crystal; symmetry; functional; remark; energy relative to the P-4m2 ordering [meV/atom]
orthorhombic In2SbAs; Ima2; PBE; doubtful: it includes the strain energy of another functional's geometry; 1.561